pentatitanium trisilicide [P63/mcm], dissolved La, element-rich limits at μi = μi(pure element) or where a vacancy formation energy reaches zero, other compounds neglected; optB86b-vdW on r2SCAN geometries (remark: the same calculation in r2SCAN missed its lab check; this route is in doubt); equilibrium activation energy of diffusion by Ti vacancies, from its most stable site (Ti-rich) 5.22 eV; equilibrium activation energy of diffusion by Ti vacancies, from its most stable site (Si-rich) 3.98 eV
dititanium nitride [P42/mnm], dissolved Sb, element-rich limits at μi = μi(pure element) or where a vacancy formation energy reaches zero, other compounds neglected; RPBE on r2SCAN geometries (remark: the same calculation in r2SCAN missed its lab check; may not be converged with the cell's size; this route is in doubt); equilibrium activation energy of diffusion by Ti vacancies, from its most stable site (Ti-rich) 3.85 eV; equilibrium activation energy of diffusion by Ti vacancies, from its most stable site (N-rich) 2.08 eV